First-principles data

Au$_{2}$CdAl$_{2}$ in P$\bar{4}$m2
functional: r²SCAN
density ρ: 7.98 g/cm³
signed distance to the hull of all other phases (positive above): 232 meV/atom
energy of cohesion: 3.16 eV per atom
total DOS at the Fermi energy: 0.42 per eV per atom

RbFeBeAs$_{2}$ in P4$_{2}$/mmc
functional: r2SCAN+rVV10
density ρ: 4.62 g/cm³
signed distance to the hull of all other phases (positive above): -21 meV/atom
energy of cohesion: 3.57 eV per atom

LaCo$_{3}$Ga$_{2}$ in P6/mmm
functional: r²SCAN
density ρ: 7.97 g/cm³
signed distance to the hull of all other phases (positive above): 176 meV/atom
energy of cohesion: 4.20 eV per atom
total DOS at the Fermi energy: 0.52 per eV per atom

paraelectric SbSI in Pnma
functional: rev-vdW-DF2
density ρ: 5.20 g/cm³
signed distance to the hull of all other phases (positive above): -33 meV/atom
measured: density 5.33 g/cm³ (308 K, X-ray)

Fe$_{2}$O$_{3}$ in Pmma
functional: r2SCAN+U
density ρ: 4.76 g/cm³
signed distance to the hull of all other phases (positive above): 80 meV/atom
measured: Fe2O3 (haematite, R-3c): density 5.3 g/cm³ (specific gravity)

Ce4B2Cl5 in Immm
functional: r²SCAN
density ρ: 4.48 g/cm³
signed distance to the hull of all other phases (positive above): 48 meV/atom
energy of cohesion: 4.93 eV per atom
total DOS at the Fermi energy: 0.24 per eV per atom

BiSbTe$_{2}$Se in R3m
functional: r2SCAN+D4
density ρ: 6.83 g/cm³
signed distance to the hull of all other phases (positive above): 1 meV/atom

Cs$_{2}$V$_{2}$HBr$_{5}$ in Ama2
functional: r2SCAN+U
density ρ: 4.10 g/cm³
signed distance to the hull of all other phases (positive above): 22 meV/atom

Ni$_{3}$InH in Pm$\bar{3}$m
functional: r²SCAN
density ρ: 9.35 g/cm³
signed distance to the hull of all other phases (positive above): -49 meV/atom
energy of cohesion: 3.88 eV per atom
total DOS at the Fermi energy: 0.19 per eV per atom

Pb2YAgSe4 in C2/m
functional: r²SCAN
density ρ: 7.11 g/cm³
signed distance to the hull of all other phases (positive above): 31 meV/atom
energy of cohesion: 3.87 eV per atom

Ca(OH)Br in P6$_{3}$mc
functional: r2SCAN+D3
density ρ: 3.34 g/cm³
signed distance to the hull of all other phases (positive above): -67 meV/atom

BaIn2Te4 in Cccm
functional: r²SCAN
density ρ: 5.33 g/cm³
signed distance to the hull of all other phases (positive above): -56 meV/atom
energy of cohesion: 3.26 eV per atom

Cs2MnFeCl6 in P-3m1
functional: r2SCAN+U+rVV10
density ρ: 3.59 g/cm³
signed distance to the hull of all other phases (positive above): 0 meV/atom

GdScBi in I4/mmm
functional: r²SCAN
density ρ: 8.18 g/cm³
signed distance to the hull of all other phases (positive above): -27 meV/atom
energy of cohesion: 4.23 eV per atom
total DOS at the Fermi energy: 0.42 per eV per atom

Rb$_{3}$Co$_{2}$O$_{5}$ in Ama2
functional: r2SCAN+U
density ρ: 3.80 g/cm³
signed distance to the hull of all other phases (positive above): 32 meV/atom

Fe3VO6 in Pna21
functional: r2SCAN+U
density ρ: 4.89 g/cm³
signed distance to the hull of all other phases (positive above): 28 meV/atom